1. SiOCH, modeled as methylated amorphous SiO₂ with 2.8 Si-CH₃ and 1.4 OH per nm², inhibitor layer of butylphosphonic acid (bound by BuPO3H2 + OH* → PC4H10O3* + H2O), simulation cell cross-section 1.45 nm²: rev-vdW-DF2//r2SCAN+rVV10 (remark: r2SCAN+rVV10 missed its lab check on layers' densities and losses; another form might fill its gaps; one patch of a glass that a learned potential made; the slab may have a lower form) reaction energy per added molecule (from 0 to 0.7 per nm²) -0.48 eV, reaction energy per added molecule (from 0.7 to 1.4 per nm²) 0.34 eV
2. perovskite-phase SrTiO₃ with 1 zinc substituted for titanium and 1 oxygen vacancy for every 8 formula units, stress-free P1 cell, most stable ordering found, pseudocubic frame with a ≤ b ≤ c: DFT-PBEsol (remark: not checked against measurements; the cell is polar, so this may be a frozen ferroelectric's response; omits the quantum motion that keeps real SrTiO3 non-polar; includes local shifts around the defects) ionic polarization from formal charges 5.5 μC/cm²
3. ScAl7N8 (Cm), Mo on Sc's site, an ordered alloy: hybrid DFT (HSE06) zero phonon line (electron capture at charge +2) 3.44 eV, relaxation energy (electron capture at charge +2) 0.76 eV, mean phonon energy (electron capture at charge +2) 98 meV, lower bound on the Huang Rhys factor (electron capture at charge +2) 7.8, classical barrier to nonradiative capture (electron capture at charge +2) 2.38 eV, emission peak if radiative (electron capture at charge +2) 2.68 eV
4. argutite (GeO₂), tin replacing germanium (SnGe), direction-averaged, at a neutral defect density of 1e20 cm^-3: HSE06 (partly with r2SCAN force constants) + T-matrix and Boltzmann transport (remark: the same calculation in r2SCAN missed its lab check) lattice thermal conductivity at 300 K (free paths limited by boundaries to 20 nm) 14.0 W/(m K), lattice thermal conductivity at 300 K (free paths limited by boundaries to 100 nm) 24.2 W/(m K), lattice thermal conductivity at 300 K (free paths limited by boundaries to 1000 nm) 36.7 W/(m K)
5. layered hexagonal (held flat) AlN with Be on 2.08% of the cation sites and O on 2.08% of the anion sites, stress-free, one quasi-random Al47BeN47O cell: r2SCAN+rVV10 volume per cation site 19.30 Å³, c/a ratio 1.256
6. MoCl₃* on Si-terminated Mo₃Si(110): r2SCAN+rVV10//rev-vdW-DF2 (remark: the same calculation in rev-vdW-DF2 missed its lab check) adsorption energy (negative if bound) -3.88 eV, formation energy (against Mo(s), HCl(g) and H2(g)) -3.19 eV
7. the first transition state in the aqueous cleavage of the Ge-H bond of GeH(GeH3)2-H (a cluster model of germanium) by OH⁻, 2 further explicit waters, etchant at 1 mol/L, associative path; at this point: Ge-O forms: ωB97M-V/SMD//B3LYP-D4 Ge-H Wiberg bond order (bond to the leaving group) 0.93, intrinsic atomic orbital charge on the central Ge 0.49 e, intrinsic atomic orbital charge on the leaving H -0.11 e, Ge-O Wiberg bond order (forming bond) 0.45
8. bare α-Al₂O₃(0001) slab, ordered monolayer of the thiol C8H18S (R-SH → RS* + H*, R = octyl, H* on a surface anion), 5.11 molecules/nm², 1 per cell: rev-vdW-DF2 number of gauche bonds in the tails 0 per cell, mean number of bonds to the surface 1 per molecule, bond length from the molecule's S to the surface's Al 2.21 Å
9. an adlayer of atomic Ru on Ru/Si-terminated CsCl-type RuSi(110), 0.97 nm² cell: rev-vdW-DF2 (remark: the program warned about an electronic state) work function (16.5 per nm²) 5.37 eV, mean Bader charge per adsorbate (16.5 per nm²) -0.17 e
10. reaction Ru(Cp)* → Ru(cyclo[CCHCHCHCH])* + H* on Al-terminated RuAl(100): RPBE//rev-vdW-DF2 activation barrier from the adsorbed reactant 2.49 eV
11. bare Mo(110), Ru atom (bonded to 4 O) of intact adsorbed RuO4, coverage 0.89 per nm²: r2SCAN ΔSCF on r2SCAN+rVV10 geometries (remark: not checked against measurements; partly dissociated, with a bond stretched by over 18%; at best metastable, as a reacted form is lower; less sure for a transition metal in a compound) core-level Ru 3d5/2 binding-energy shift (relative to Ru bonded to 4 O in gaseous RuO4, after adding the adsorbate-free surface's work function) -9.97 eV, initial-state part of the Ru 3d5/2 shift (relative to Ru bonded to 4 O in gaseous RuO4, after adding the adsorbate-free surface's work function) -5.81 eV, final-state (screening) part of the Ru 3d5/2 shift (relative to Ru bonded to 4 O in gaseous RuO4, after adding the adsorbate-free surface's work function) -4.16 eV
12. Hf₀.₅Zr₀.₅O₂ (polar orthorhombic Pca2₁) doped with Fe on 6.25% of the cation sublattice and charge-balanced by vacancies on 1.56% of O sites, no applied stress, random alloy modelled by one Hf₁₅Zr₁₅Fe₂O₆₃ SQS, single-domain, axis convention: 1 the longest axis, 3 parallel to P on the fluorite-referenced branch: DFT (r2SCAN) (remark: not checked against measurements) piezoelectric constant d33 -2.0 pm/V, piezoelectric constant d31 -6.2 pm/V, piezoelectric constant d32 -2.6 pm/V, piezoelectric constant d15 -4.8 pm/V, piezoelectric constant d24 8.1 pm/V, piezoelectric constant d33,f of a clamped film (along c) -4.15 pm/V
13. gaseous Co(OMe)2⁻, triplet, anion of: dimethoxocobalt: ωB97X-D3(BJ) Hirshfeld charge on the Co atom -0.01 e, Hirshfeld charge on each methoxo ligand -0.49 e, Hirshfeld spin population on the Co atom 1.92, Hirshfeld spin population on each methoxo ligand 0.04
14. polar Pca2₁ ZrO₂ with cation-site fractions of 6.25% Y and 6.25% Nb, one Zr₂₈Y₂Nb₂O₆₄ quasi-random supercell as a single-domain (001) film, equibiaxial strain of -2%, Voigt axes set with 1 on the long axis and 3 on the polarization vector counted from the fluorite structure: r2SCAN+rVV10 clamped-ion piezoelectric constant e33 0.69 C/m², internal-strain part of the piezoelectric constant e33 -1.71 C/m², clamped-ion elastic constant C33 434 GPa
15. aqueous Si-N bond-breaking etch reaction between two HF molecules and the Si(NH₂)₂F-NHSiH₃ cluster model of SiN_x, with 3 extra water molecules treated explicitly, 1 mol L⁻¹ preassembled etchant, via an associative pathway: ωB97M-V/C-PCM//B3LYP-D4 (remark: this method missed its lab check) Gibbs energy of the fourth transition state relative to the separated reactants (2 H transfers, 25 °C) -59.8 kJ/mol, Gibbs energy of the fourth intermediate relative to the separated reactants (adduct, 25 °C) -77.9 kJ/mol, Gibbs energy of the fifth transition state relative to the separated reactants (Si-N breaks, 25 °C) -59.9 kJ/mol, Gibbs energy of the product complex relative to the separated reactants (25 °C) -142.4 kJ/mol
16. isolated neutral Cd–Bi atom pair, lowest state identified, negative values mean the bismuth end is negative: scalar-relativistic r2SCAN dipole moment (0.9 Å apart) -6.40 D, dipole moment (1 Å apart) -0.72 D, dipole moment (1.1 Å apart) 0.39 D, dipole moment (1.2 Å apart) 0.05 D, dipole moment (1.3 Å apart) 0.38 D, dipole moment (1.4 Å apart) 0.00 D
17. wurtzite CdSe (P63mc), C on Se's site: r2SCAN+rVV10 (remark: the spin is unsure) local moment on the C atom (charge -1, in its PAW sphere) 0.33 μB
18. gas-phase dissociative electron attachment e⁻ + AlH2(SMe) → AlH2 + SMe⁻: PBE0-D3(BJ)//ωB97X-D3(BJ) (remark: not checked against measurements) thermochemical threshold energy at 0 K 2.06 eV
19. rearranged form of bare C54-TiSi2(001), after adsorbing 3.8 H per nm², removal of one surface atom as SiH4(g), 1.57 nm^2 surface supercell: rev-vdW-DF2//r2SCAN+rVV10 (remark: not checked against measurements; an upper bound) removal energy (at the easiest site found, with any ligands taken from the surface) 1.00 eV
20. amorphous In-Ga oxide (In:Ga = 1:1), O atom (bonded to 2 In and 1 Ga; 2.35 Å from the defect) at an O vacancy (charge +2; the missing O was bonded to 2 In and 1 Ga; nearest metals In at 2.1 Å, Ga at 2.5 Å, In at 2.6 Å, In at 3.2 Å and In at 3.3 Å): DFT (r2SCAN) (remark: such values missed their lab check; a learned potential made the glass; includes a lasting rearrangement of the glass) quadrupole coupling C_Q of ¹⁷O 5.12 MHz, field-gradient asymmetry η 0.45
21. diamond cubic Si (#227), nitrogen interstitial (Nᵢ), q = -1, point group C2: DFT (r2SCAN) mean distance from N to 2 Si neighbours (for the defect's N, 64-site cell, one k-point) 1.645 Å, net spin moment 0 μB
22. O-site vacancy in amorphous quaternary In–Ga–Zn–O, In:Ga:Zn = 3:1:1, 168-atom model no. 2: DFT (r2SCAN) (remark: a learned potential made the glass; not checked against measurements; the RPA puts such levels lower in energy) transition level below conduction band (+2/0, between each charge's most stable site) -0.97 eV
23. gas-phase dissociative electron attachment e⁻ + GaH3(NMe3) → GaH2(NMe3) + H⁻: r2SCAN-D4//ωB97X-D3(BJ) (remark: not checked against measurements) thermochemical threshold energy at 0 K 2.77 eV
24. 180° domain wall lying on (101̄0) in R3c LiTaO₃, X wall, +1% biaxial strain perpendicular to the polar axis: r2SCAN+rVV10 (remark: not checked against measurements) calculated band gap (of a single domain, on the supercell's k-mesh) 4.3 eV, calculated band gap (with the walls, on the supercell's k-mesh) 3.9 eV, valence band edge relative to a single domain's 0.05 eV, conduction band edge relative to a single domain's -0.35 eV
25. an isolated pair of neutral Nb and W atoms, lowest electronic state found, head-on collision, by centre-of-mass energy: scalar-relativistic LDA (remark: not checked against measurements) distance of closest approach (at 300 eV) 0.932 Å, distance of closest approach (at 1000 eV) 0.705 Å, distance of closest approach (at 3000 eV) 0.520 Å
26. polar orthorhombic (Pca21) HfO2 with Ba on 6.25% of the cation sites and compensating vacancies on 3.12% of the O sites, (001) film at +2% biaxial strain, one quasi-random Hf30Ba2O62 cell, single domain, axis 1 the long one and 3 along the polarization as counted from fluorite: r2SCAN+rVV10 (remark: not checked against measurements) piezoelectric constant e33 -2.12 C/m², piezoelectric constant e31 -3.05 C/m², piezoelectric constant e32 -2.31 C/m², piezoelectric constant e15 -0.81 C/m², piezoelectric constant e24 0.16 C/m²
27. atomic N adsorbed on hydroxylated anatase TiO2(001), with 4.7 terminal OH per nm², coverage 0.78 per nm², reacted: NH (with H from the surface, on O and Ti): r2SCAN+rVV10 (remark: not checked against measurements; the real surface's reconstruction is left out; other products may be lower) reactive adsorption energy from the gas (negative if exothermic) -2.01 eV
28. isolated neutral N–Se atom pair, lowest electronic state found, relative to the separated-atom limit: scalar-relativistic LDA (remark: not checked against measurements) interaction energy (0.9 Å apart) 59.63 eV, interaction energy (1 Å apart) 32.09 eV, interaction energy (1.1 Å apart) 15.31 eV, interaction energy (1.2 Å apart) 5.389 eV, interaction energy (1.3 Å apart) -0.278 eV, interaction energy (1.4 Å apart) -3.336 eV
29. β-Si₃N₄(0001) covered with NH₂ (6.0 nm⁻²) and NH (6.0 nm⁻²), band of the free N-H stretch of hydrogen-bonded NH2 bonded to Hf and Si (one mode per cell) at the reacting site after the step N-H* + Hf(OMe)4 → N-Hf(OMe)3* + MeOH, supercell cross-section 1.5 nm²: rev-vdW-DF2 (remark: the product may have lower forms) mean length of the stretching bonds 1.026 Å
30. NH₃-mediated In–P bond hydrolysis in In(OH)₂(H₂O)–PH₂ (InP cluster model) in water, with 3 extra water molecules treated explicitly, 1 mol L⁻¹ etchant, via hydrolysis: PBE0-D3(BJ)/SMD//B3LYP-D4 (remark: this method missed its lab check; the change with temperature is unreliable; the metal has fewer neighbors than in many solids, so may react far more easily than its film; the metal may hold too few waters; ωB97M-V's barriers on metals are below measured ones) log10 of the Eyring rate per bond in s⁻¹ (80 °C, 1 mol/L of etchant) -2.3
31. AlN in the NaCl (B1) structure containing 16.7% yttrium on the metal sites, zero external stress, random alloy modelled by one Al₄₀Y₈N₄₈ SQS: DFT (r2SCAN) (remark: not checked against measurements) lattice constant a 4.236 Å
32. the gas-phase ion-pair formation e⁻ + GaCl2(NHtBu) → GaCl(NHtBu)⁺ + Cl⁻ + e⁻: r2SCAN-D4//ωB97X-D3(BJ) (remark: not checked against measurements) thermochemical threshold energy at 0 K 7.68 eV